DFT results

When monoclinic Nb₆C₅(111̄) on top of cubic HfO₂(111) is calculated with r²SCAN+rVV10 (remark: this method failed a lab check: work of separation), the ideal work of separation is 1.87 J/m2.

When tetragonal NdOBr(001) on top of rhombohedral CuAlO₂(011̄2) is calculated with r²SCAN+rVV10, the ideal work of separation is 0.33 J/m2, the shortest distance across the interface is 3.05 angstrom and the interface dipole potential step ΔV is -0.51 eV.

We ran r²SCAN+rVV10 on tetragonal Pt₂Si(112) on top of cubic Y₂Ti₂O₇(110) (remark: this method failed a lab check: work of separation) and found that its ideal work of separation is 1.10 J/m2.

We ran r²SCAN+rVV10 on TaN(101̄1) (P6̄2m) on top of cubic CoSi₂(110) and found that its ideal work of separation is 3.11 J/m2, its shortest distance across the interface is 1.76 angstrom and its contact potential difference is -0.88 eV.

We ran r²SCAN+rVV10 on hexagonal MoP(0001) on top of cubic ZnSe(110) (remark: this method failed a lab check: work of separation) and found that its ideal work of separation is 2.58 J/m2.

We ran r²SCAN+rVV10 on Bi(0001) on a matlockite-structured LaOBr(001) substrate (remark: this method failed a lab check: a work of adhesion's change between two substrates) and found that its ideal work of separation is 0.26 J/m2, its adhesion energy Wad (capped at twice the metal's surface energy) is 0.26 J/m2 and its equilibrium wetting angle θeq is 100 °.

We ran r²SCAN+rVV10 on cubic Cu₃TaS₄(110) on top of tetragonal Cu₂CdSnTe₄(101) and found that its ideal work of separation is 0.73 J/m2, its shortest distance across the interface is 2.43 angstrom and its interface dipole potential step ΔV is 0.24 eV.

We ran r²SCAN+rVV10 on tetragonal Ag₄SiO₄(101) on top of rhombohedral Bi₂Te₃(0001) and found that its ideal work of separation is 0.70 J/m2, its shortest distance across the interface is 2.68 angstrom and its interface dipole potential step ΔV is 0.61 eV.

We ran r²SCAN+rVV10 on Ag(111) on a scheelite-structured CaMoO₄(112) substrate (remark: this method failed a lab check: a work of adhesion's change between two substrates) and found that its ideal work of separation is 0.53 J/m2, its adhesion energy Wad (capped at twice the metal's surface energy) is 0.53 J/m2 and its equilibrium wetting angle θeq is 125 °.

When cubic TaN(100) on top of orthorhombic AuSn₄(010) is calculated with r²SCAN+rVV10, the ideal work of separation is 1.08 J/m2, the shortest distance across the interface is 2.53 angstrom and the contact potential difference is -1.21 eV.

When cubic BP(110) on top of orthorhombic SnS(100) is calculated with r²SCAN+rVV10, the ideal work of separation is 1.02 J/m2, the shortest distance across the interface is 1.92 angstrom and the interface dipole potential step ΔV is 1.27 eV.

When rhombohedral GaF₃(112̄0) on top of trigonal SrMg₂As₂(101̄1) is calculated with r²SCAN+rVV10, the ideal work of separation is 0.89 J/m2, the shortest distance across the interface is 1.90 angstrom and the interface dipole potential step ΔV is 2.47 eV.

When hexagonal MoTe₂(0001) on top of orthorhombic PbCl₂(101) is calculated with r²SCAN+rVV10, the ideal work of separation is 0.26 J/m2, the shortest distance across the interface is 3.42 angstrom and the interface dipole potential step ΔV is -0.31 eV.

When hexagonal FeSn(0001) on top of tetragonal BaTe₃(100) is calculated with r²SCAN+rVV10 (remark: this method failed a lab check: work of separation), the ideal work of separation is 1.42 J/m2.

We ran r²SCAN+rVV10 on bilayer PtO₂ and found that its W_sep is 0.422 J/m2, its ks is 48.3 GPa/nm and its spacing between the closest atomic planes of the two layers is 2.285 angstrom.

We ran r²SCAN+rVV10 on orthorhombic PtSi(100) on top of cubic Co(110) and found that its ideal work of separation is 4.05 J/m2, its shortest distance across the interface is 2.21 angstrom and its contact potential difference is 0.55 eV.

We ran r²SCAN+rVV10 on P-4m2 InGaP2(001) [zincblende (100)] on Pnnm Bi2O2S(110) and found that its ideal work of separation is 0.62 J/m2, its shortest distance across the interface is 1.88 angstrom and its interface dipole potential step ΔV is 1.06 eV.

When orthorhombic Na₂S₅(110) on top of hexagonal LaSeF(101̄2) is calculated with r²SCAN+rVV10, the ideal work of separation is 0.53 J/m2, the shortest distance across the interface is 2.21 angstrom and the interface dipole potential step ΔV is -0.41 eV.

When cubic PaN(111) on top of monoclinic MoTe₂(001) is calculated with r²SCAN+rVV10, the ideal work of separation is 2.32 J/m2, the shortest distance across the interface is 3.05 angstrom and the contact potential difference is -1.43 eV.

When cubic V₃Sb(100) on top of tetragonal HfH₂(112) is calculated with r²SCAN+rVV10, the ideal work of separation is 3.57 J/m2, the shortest distance across the interface is 1.82 angstrom and the contact potential difference is 0.11 eV.

When tetragonal TlAlF₄(001) on top of rhombohedral B₆As(101̄1) is calculated with r²SCAN+rVV10, the ideal work of separation is 0.59 J/m2, the shortest distance across the interface is 2.26 angstrom and the interface dipole potential step ΔV is -1.22 eV.

When P-4m2 InGaAs2(100) [zincblende (110)] on P-3m1 ZrSe2(0001) is calculated with r²SCAN+rVV10, the ideal work of separation is 0.25 J/m2, the shortest distance across the interface is 3.18 angstrom and the interface dipole potential step ΔV is -0.36 eV.

When hexagonal MoN(101̄1) on top of orthorhombic BaCu₂S₂(100) is calculated with r²SCAN+rVV10 (remark: this method failed a lab check: work of separation), the ideal work of separation is 2.33 J/m2.

When Rh(111) on NiSi2(110) (fluorite structure) is calculated with r²SCAN+rVV10 (remark: this method failed its lab check), the ideal work of separation is 4.54 J/m2, the adhesion energy Wad (capped at twice the metal's surface energy) is 4.54 J/m2 and the equilibrium wetting angle θeq is 46 °.